DFT results

hexagonal InGaO3 (P63/mmc) was studied in r2SCAN, where its conduction-band density of states effective mass equals 0.22 mₑ, its lightest principal electron mass equals 0.22 mₑ, its heaviest principal electron mass equals 0.23 mₑ, its vertical energy gap from the conduction band edge to the next band up equals 2.36 eV, its valence-band DOS effective mass equals 7.81 mₑ and its m_h* along the lightest direction equals 1.52 mₑ. a (210)-oriented BaSi2 surface (P4332) was studied in PBE, where its work function equals 3.2 eV. Within r2SCAN, a (100)-oriented AcCuAlSi2 surface (I4mm) is found to have a work function of 3.7 eV. Li5O2(OH) (P21) was studied in r2SCAN, where its atomic volume equals 8 Å³ per atom. Within r2SCAN+rVV10, SrPbSnF6 (Cmcm) is found to have an atomic volume of 17 Å³ per atom. CsLuMgSe3 (Cmcm) was studied in r2SCAN+rVV10, where its D_calc equals 5.25 g/cc, its energy above the lowest-energy combination of other phases equals 11 meV atom⁻¹ and its cohesion energy equals 4.34 eV atom⁻¹. Within r2SCAN, Ba2CaBiO6 (R-3) is found to have a maximum magnetic moment on an individual atom of 0.16 μ_B, a magnetic polarization J of 0.07 T, a spin polarization ratio at the Fermi energy (absolute value) of 100 % and a ferromagnetic stabilization energy relative to the lowest competing magnetic order of 10.3 meV per magnetic atom. SiC: 4H-SiC with 3 C added and 1 Si removed, structure ae4ff3 was studied in our DFT code (PBEsol), where its energy change from the start equals -1.11 eV. Within HSE06, Cs2PdP2 (Cmcm) is found to have a calculated bandgap energy of 1.5 eV. ZnIn2S4 (P21/m) was studied in r2SCAN+rVV10, where its calculated bandgap energy equals 1.9 eV. Experiment gives ZnIn2S4 (phase not stated) a band gap of 2.99 eV (single crystal, 91 K). GeMe3(NEt2), 100 °C was studied in B3LYP-D3(BJ), where its energy at the saddle point on the oxide surface equals 0.03 eV and its oxide-surface reaction energy equals -0.70 eV. Within PBE, Ni2ZnGe (P21) is found to have a D_calc of 8.38 g/cc, an energy above the lowest-energy combination of other phases of 10 meV atom⁻¹, a cohesion energy of 3.86 eV atom⁻¹ and a DOS at E_F of 0.36 per eV per atom. Within PBE, CeRh (Pm-3m) is found to have a ΔH_f of -0.6 eV atom⁻¹. Zr2TlPbN (P3m1) was studied in r2SCAN, where its atomic volume equals 21 Å³ per atom. Si: the Si(001) surface with 3 N and 2 H added, structure 5b5701 was studied in r2SCAN, where its energy change from the start equals -0.86 eV. a (101)-oriented ZrGa2Al surface (I-4m2) was studied in r2SCAN, where its surface formation energy equals 1.4 J/m^2. Within r2SCAN, YOF (P-43m) is found to have a D_calc of 5.18 g/cc, an energy above the lowest-energy combination of other phases of 24 meV atom⁻¹ and a cohesion energy of 6.80 eV atom⁻¹. In experiments on YOF (rhombohedral, R-3m), the density is 5.23 g/cm³ (powder, X-ray density, X-ray diffraction). Cs2ICl (R-3m) was studied in r2SCAN+rVV10, where its ΔH_f equals -2.0 eV atom⁻¹. Within r2SCAN, TmAlO3 (Pnma) is found to have a D_calc of 8.18 g/cc and an energy above the lowest-energy combination of other phases of 0 meV atom⁻¹. CeNiSn (Pnma) was studied in PBEsol, where its ΔH_f equals -0.6 eV atom⁻¹. Within LDA, YAlO3 perovskite is found to have a calculated bandgap energy of 5.7 eV. NaLuO2 (C2/m) was studied in r2SCAN, where its net spin moment equals 0.0 μ_B/atom. Within VASP (PBE, k-mesh), OV⁰ in 3C-SiC at (+1.5, +1.5, +1)% strain is found to have a zero-phonon line (ZPL) of 0.9543 eV, a HR factor S of 0.999 and a Stark difference dipole along z of -1.27 D. Mg2ScNbO6 (R3) was studied in r2SCAN, where its D_calc equals 4.29 g/cc, its energy above the lowest-energy combination of other phases equals 20 meV atom⁻¹ and its cohesion energy equals 6.28 eV atom⁻¹.